Crystal  Symmetry  Case  Method  Remark  Result
InP (F-43m) with Mg on 3.7% of the In sites (7.3×10²⁰ cm⁻³)  -  periodic array of neutral dopants, at the undoped r2SCAN+rVV10 lattice  r2SCAN  the same calculation in HSE06 missed its lab check  relative spin-orbit correction to the hole conductivity mass (host bands held rigid, equal hole density) 7 %
AlN  -  N(Al), net charge +2 e  r2SCAN  -  net Bader charge of one nitrogen atom located 0.0 Å from the centre of the defect 0.14 e; N Bader charge (mean of 4 atoms, 1.6 Å from defect centre) -1.48 e; Al Bader charge (mean of 3 atoms, 3.0 Å from defect centre) 2.39 e; Al Bader charge (mean of 9 atoms, 3.1 Å from defect centre) 2.39 e
decomposition of adsorbed CH3N(CH3)CHC(CH3)(O)O to adsorbed CH3N(CH)CH3 and adsorbed CH3C(O)O on the Cu(111) surface  -  -  r²SCAN+rVV10//rev-vdW-DF2  the same calculation in rev-vdW-DF2 missed its lab check  activation energy from the adsorbed reactant 0.61 eV
organosilicate glass (SiCOH) with CH2 as a quarter of its bridges (modelled as Si32C16O48H32)  -  reaction Si-C + HF → Si-F + H-C of one molecule with one Si-C bond, at one 1.86 Å bond picked for a low transition state, with the attacked Si bonded to 2 O and 2 C, and the leaving C to 2 H and 2 Si at angles of 105°, 106° and 126° to the bond  r²SCAN on r²SCAN+rVV10 geometries  not checked against measurements; the glass is a bond-switching model  reactant complex energy with respect to the isolated molecule and the empty glass -0.31 eV
Mn at the coincidence interface of Mo(110) with Si-terminated 3C-SiC(111)  -  one solute atom per 0.84 nm², matched at 6:5 surface cells, rotated by 19.5°, SiC strained by 2.3% and 0.2%  PBEsol  the same calculation in r2SCAN missed its lab check; an idealized interface, with no sites tried inside the SiC; includes a transfer of charge that parted faces wouldn't have  Rice-Wang change in work of separation per solute atom, solute on the SiC fracture surface (negative if embrittling) 0.02 eV
β-Si3N4(0001) with 6.0 Si-H and 6.0 NH per nm²  -  O atom (in OH; bonded to H, and to Si of the surface; donating an H bond to N) of reacted atomic O (turned into OH (with H from the slab, on Si)), adsorbed at a surface density of 0.67 × 10¹⁴ per cm²  r²SCAN ΔSCF on r²SCAN+rVV10 geometries  not checked against measurements; other products may be lower  XPS chemical shift of O 1s vs. O bonded to 2 H in H2O(g) -3.41 eV; O 1s binding-energy shift excluding final-state relaxation, relative to O coordinated to 2 H in gaseous H2O -0.69 eV; final-state contribution to the O 1s core-level shift relative to O bonded to 2 H in gas-phase H2O -2.72 eV
one Ru atom on free-standing pristine graphene, at 4% biaxial tension  -  -  HSE06+rVV10 on r²SCAN+rVV10 geometries  not checked against measurements; assumes that the spin changes freely  energy barrier for passing through the monolayer from the landing site 6.68 eV
an isolated pair of neutral Sc and Rh atoms  -  lowest electronic state found, relative to the separate atoms  scalar-relativistic MP2  not checked against measurements  pair potential V(r) at r = 0.7 Å 528.8 eV; pair potential V(r) at r = 0.8 Å 299.0 eV; pair potential V(r) at r = 0.9 Å 173.0 eV; pair potential V(r) at r = 1 Å 101.7 eV; pair potential V(r) at r = 1.1 Å 59.29 eV; pair potential V(r) at r = 1.2 Å 32.96 eV
the gas-phase dissociation PhCN⁺ → Ph⁺ + CN  -  parent molecule: benzonitrile  ωB97M-V//ωB97X-D3(BJ)  not checked against measurements  D(0 K) 4.55 eV
Rh  -  Au(Rh)  r2SCAN  the same calculation in PBEsol missed its lab check  V_rel 3.6 Å³; biaxial strain coefficient of the formation energy, (111) plane, tensile strain positive -92 meV/%; strain derivative of the defect formation energy under uniaxial tension along [100] -24 meV/%
neutral Ne atom interacting with a neutral Au atom in vacuum  -  lowest-lying state found, classical elastic scattering, repulsive part of the interaction, vs. relative kinetic energy  scalar-relativistic MP2  not checked against measurements  momentum-transport cross section for collisions at 100 eV 3.54 Å²; momentum-transport cross section for collisions at 300 eV 2.14 Å²; momentum-transport cross section for collisions at 1000 eV 1.11 Å²; momentum-transport cross section for collisions at 3000 eV 0.548 Å²
NiSi(010) (clean surface, Pnma indexing, b = shortest axis)  -  surface Ni atom (bonded to H and 5 Si, and to Ge of the adsorbate; 0.2 Å above the adsorbate-free surface's top heavy atom) beside intact adsorbed GeH4, adsorbed at a surface density of 0.89 × 10¹⁴ per cm²  PBEsol ΔSCF on r²SCAN+rVV10 geometries  its lab check passed, but had no case like this; the thin slab distorts; the surface is metastable, as it has a lower form; partly dissociated, with a bond stretched by over 18%; its calibration, in a metal, may not carry over; at best metastable, as a reacted form is lower  Ni 2p3/2 binding energy (referenced to the Fermi level, calibrated to one measured line) 853.24 eV
Ru  P63/mmc  open step along [1-100] on the (0001) surface, unreconstructed, one layer high, from the vicinal (11-28) surface with terraces 5.4 Å wide, mean of two alternating steps, mean over the Ru atoms with 9 neighbours within 3.15 Å  PBEsol  -  outward displacement from the bulk position normal to the vicinal surface -0.07 Å; average change from bulk in the lengths of bonds to neighboring atoms -1.8 %; centre of the occupied d band (εd − EF) -2.86 eV
reaction Al(CH3)3Cl* + TiCpCl2* → Ti(CH3)CpCl2* + Al(CH3)2Cl* on Al-terminated Al3Ti(110)  -  -  harmonic transition-state theory on r²SCAN+rVV10//rev-vdW-DF2  the same calculation in rev-vdW-DF2 missed its lab check on barriers; an adsorbate has partly split; may include the slab's own magnetism; only an estimate, as no saddle converged  log10 of the reverse rate constant in s⁻¹ at 300 °C, per site at unit coverages 4.7
bare Mo(110) as against amorphous SiO2 with 4.1 × 10¹⁴ OH/cm²  -  initial uptake of HfCl4 after the inhibitor aniline (100 Pa; a layer with a one-molecule gap in each cell wherever it stays), precursor gas at 10 Pa  transition-state theory on r²SCAN+rVV10 (no better than guessing on published processes)  this method missed its lab check on sticking probabilities; first steps on ideal surfaces, not a film's selectivity; one patch of a glass that a learned potential made; the slab has a lower form; this approach missed its lab check on selectivity; uptake on Mo(110) may be too high  orders of magnitude by which uptake on Mo(110) is faster than on SiO2 at 150 °C 0.0; orders of magnitude by which uptake on Mo(110) is faster than on SiO2 at 250 °C 0.0; orders of magnitude by which uptake on Mo(110) is faster than on SiO2 at 350 °C 0.0
SiClI2 adsorbed on Si/Ti-terminated Ti5Si3(0001)  -  -  optB88-vdW//rev-vdW-DF2  the same calculation in rev-vdW-DF2 missed its lab check; the program warned about an electronic state; some starts fell apart, so it may be short-lived  E_f (vs. HCl(g), SiH4(g), HI(g), H2(g)) -5.38 eV
model SiOCH: methylated a-SiO2, 2.8 Si-CH3 nm⁻², 1.4 OH nm⁻²  -  reaction OH* + tBuCOOH → O2CtBu* + H2O (tBuCOOH = pivalic acid), supercell area of 1.45 nm²  ωB97M-V//r²SCAN+rVV10  not checked against measurements; one patch of a glass that a learned potential made; the slab may have a lower form  reaction energy from the separated reactants to the adsorbed products -0.23 eV; reaction energy including product desorption, relative to the separated reactants -0.11 eV; desorption energy E_des of the gas-phase product 0.12 eV
gaseous Si(iBu)F  -  name: fluoro(isobutyl)silicon  ωB97M-V//ωB97X-D3(BJ)  not checked against measurements  ionization energy (adiabatic) 8.21 eV
α-Al2O3  -  Nb(Al)  DD-RSH-CAM  -  luminescence band width at room temperature for capture of an electron by the defect with charge +2 0.88 eV
otherwise H-terminated Si(110)  -  band of the bend of SiH bonded to Ge and two Si (2 modes per cell) at the reacting site after the step SiH4(g) → SiH3* + H* (at two bonded surface atoms (bare Ge and bare Ge)), simulation cell of 1.3 nm²  r²SCAN+rVV10  not checked against measurements; this method's intensities are noisy on Si and Ge, and weak ones by twofold or more; the product may have lower forms  out-of-plane IR intensity per cell 1.5 km/mol
a single Mo adatom on two layers of pseudomorphic Ag on Mo(110)  -  -  r²SCAN+rVV10  not checked against measurements; a lower route may have been missed; the added element's arrangement is assumed  Ea for hopping along the fast-diffusion direction 0.245 eV; exchange diffusion barrier with a surface atom 0.823 eV
ilmenite-type GdScO3  -  stress-free  LDA  not checked against measurements; the ilmenite-type cell's phonons weren't tested  total energy with respect to the perovskite phase 407.5 meV per formula unit
gas-phase dissociative ionization e⁻ + YCl3(OMe2) → YCl2(OMe2) + Cl⁺ + 2 e⁻  -  -  B2GP-PLYP-D3(BJ)//ωB97X-D3(BJ)  not checked against measurements  thermodynamic threshold (T = 0 K) 18.54 eV
clean TiN(100) surface  -  inhibitor layer of pivalic acid (bound by tBuCOOH → C5H9O2* + ½ H2), 1.78 nm² supercell, coverage of 0.6 molecules/nm²  r²SCAN+rVV10  its electronic state is in doubt  mean O–Ti bond distance between adsorbate and surface 2.08 Å; average Bader charge on each molecule's largest adsorbed fragment -0.75 e; μ_cell(inhibited) − μ_cell(uninhibited), positive for the positive end outward -0.08 e Å